First-principles data

Beryllium on the indium site complexed with a phosphorus antisite on the indium site in cubic indium monophosphide in F-43m (charge 0, Cs symmetry, local vibrational mode: the 11th highest of 13 found about its light atoms, in a phonon gap) was studied in r²SCAN (remark: further local modes may be missing), where its fractional contribution to the mode kinetic energy from an In atom in the neighbourhood of the defect equals 0.02. Boron on the gallium site complexed with calcium on the gallium site in hexagonal gallium mononitride (charge 0, Cs symmetry, local vibrational mode: the 4th highest of 9, mostly of atoms other than the defect's B) was studied in r²SCAN (remark: may lie within the host's longitudinal optical band), where its modal KE fraction (N neighbour, 1.44 Å from defect B) equals 0.38, its mode kinetic energy fraction on N at 1.54 Å from the defect B atom (higher value of 2 such neighbors) equals 0.16, its KE(N)/KE(mode) for N at 1.54 Å from defect B (lower ratio of 2 such atoms) equals 0.16 and its fractional contribution to the mode kinetic energy from a N atom in the neighbourhood of the defect equals 0.08. Aluminum on the indium site complexed with nitrogen on the oxygen site in cubic diindium trioxide (charge 0, C1 symmetry, local vibrational mode: the 2nd highest of 3, in a phonon gap) was studied in r²SCAN, where its mode kinetic energy fraction on the defect Al equals 0.18, its modal KE fraction (O neighbour, 2.01 Å from defect Al) equals 0.12, its modal KE fraction (O neighbour, 1.97 Å from defect Al) equals 0.12, its mode kinetic energy fraction on the defect N equals 0.10, its modal KE fraction (In neighbour, 2.22 Å from defect N) equals 0.04 and its modal KE fraction (O neighbour, 2.00 Å from defect Al) equals 0.03. Within r²SCAN, Sc on Si's site next to interstitial O in 4H-SiC in P63mc (4H polytype, charge 0, Cs symmetry, local vibrational mode: the 2nd highest of 2, mostly of atoms other than the defect's O) (remark: may lie within the host's longitudinal optical band) is found to have a fractional contribution to the mode kinetic energy from a C neighbour 1.36 Å away from the O of the defect of 0.71, a fractional contribution of a nearby silicon atom to the kinetic energy of the mode (greater of 2 such contributions) of 0.10 and a fraction of the mode's kinetic energy on a nearby Si atom (smaller contribution of 2 such atoms) of 0.10. A substitutional nitrogen impurity complexed with a substitutional tin impurity in diamond-cubic germanium in Fd-3m (at the measured lattice, charge 0, C3v symmetry, local vibrational mode: the 2nd highest of 2, 2-fold degenerate) was studied in r²SCAN, where its mode kinetic energy fraction on the defect N equals 0.88, its largest single-atom fractional contribution to the mode kinetic energy among the 3 Ge neighbors 2.11 Å away from the N of the defect equals 0.03, its 2nd highest kinetic energy distribution (KED) fraction among the 3 germanium atoms 2.11 Å from the defect's nitrogen equals 0.03 and its mode KE fraction on one Ge at 2.11 Å from defect N (3rd highest of 3 values) equals 0.03. Within r²SCAN, molybdenum on the tungsten site complexed with a hydrogen interstitial defect in 2H-tungsten(IV) selenide (2H polytype, at the measured lattice, charge 0, C2v symmetry, local vibrational mode: the highest of 3) is found to have a mode kinetic energy fraction on the defect H of 0.99 and an angle of the mode eigenvector to the crystallographic c axis at the defect's hydrogen atom of 90 degrees. Within r²SCAN, nitrogen on the oxygen site complexed with nitrogen on the oxygen site in theta-aluminum(III) oxide (charge +2, at a 3-fold site of O, Ci symmetry, local vibrational mode: the only one, mainly a stretch of N-N) is found to have a proportion of the vibrational mode's kinetic energy carried by one atom of the defect's nitrogen pair of 0.50 and a proportion of the vibrational mode's kinetic energy carried by the other atom of the defect's N pair of 0.50. Nitrogen on the oxygen site complexed with sulfur on the oxygen site in zincite (zinc monoxide) (charge +2, C1 symmetry, local vibrational mode: the 4th highest of 4, an asymmetric Zn-S-Zn stretch, in a phonon gap) was studied in r²SCAN, where its mode kinetic energy fraction on the defect S equals 0.39, its fractional contribution to the mode kinetic energy from a Zn neighbour 2.03 Å away from the N of the defect equals 0.12, its fractional contribution to the mode kinetic energy from a Zn neighbour 2.02 Å away from the N of the defect equals 0.07, its fractional contribution to the mode kinetic energy from a Zn neighbour 2.35 Å away from the S of the defect equals 0.05, its mode kinetic energy fraction on the defect N equals 0.04 and its fractional contribution to the mode kinetic energy from a Zn neighbour 2.07 Å away from the N of the defect equals 0.03. Cadmium on the gallium site complexed with silicon on the gallium site in zinc-blende gallium monophosphide in F-43m (charge 0, Cs symmetry, local vibrational mode: the 2nd highest of 3) was studied in r²SCAN, where its mode kinetic energy fraction on the defect Si equals 0.54, its fractional contribution to the mode kinetic energy from a P neighbour 2.28 Å away from the Si of the defect equals 0.27, its kinetic energy fraction of the mode localized on the larger contributor of the 2 P neighbors at 2.30 Å from the defect Si equals 0.07, its mode KE fraction on one P at 2.30 Å from defect Si (lower of 2 values) equals 0.07 and its displacement angle θ relative to ⟨111⟩ (defect Si) equals 26 degrees. Within r²SCAN, an arsenic vacancy defect complexed with a hydrogen interstitial defect in B3 aluminium arsenide (charge 0, C2v symmetry, local vibrational mode: the 2nd highest of 7, a bend or wag of H across its bonds to Al and Al) (remark: the cell may be too small; may depend on the cell's size and k-points) is found to have a mode kinetic energy fraction on the defect H of 0.98 and a displacement angle θ relative to ⟨100⟩ (defect H) of 0 degrees. Carbon on the oxygen site complexed with lanthanum on the hafnium site in monoclinic hafnium(IV) oxide (charge -1, at a 4-fold site of O, C1 symmetry, local vibrational mode: the only one, an asymmetric Hf-C-Hf stretch) was studied in r²SCAN, where its mode kinetic energy fraction on the defect C equals 0.84. Ga on Hf's site next to N on O's site in HfZrO4 in Pc (polar orthorhombic phase, Hf and Zr in alternate (001) planes, charge +3, at a 3-fold site of O, C1 symmetry, local vibrational mode: the highest of 2 found about its light atoms) was studied in r²SCAN (remark: further local modes may be missing), where its mode kinetic energy fraction on the defect N equals 0.56, its modal KE fraction (O neighbour, 1.31 Å from defect N) equals 0.36 and its modal KE fraction (O neighbour, 1.36 Å from defect N) equals 0.07. Within r²SCAN, Sc on Al's site next to interstitial N in wurtzite AlN in P63mc (charge -1, Cs symmetry, local vibrational mode: the 2nd highest of 2, mainly a stretch of Al-N) (remark: may lie within the host's longitudinal optical band) is found to have a normalised kinetic energy distribution (KED) weight in the mode for a neighbouring N atom 1.48 Å away from the defect's N of 0.29, a mode kinetic energy fraction on the defect N of 0.29, a fractional contribution to the mode kinetic energy from an Al atom in the neighbourhood of the defect of 0.09, a modal KE fraction (Al neighbour, 1.76 Å from defect N) of 0.09 and an angle of the mode eigenvector to the crystallographic c axis at the defect's nitrogen atom of 65 degrees.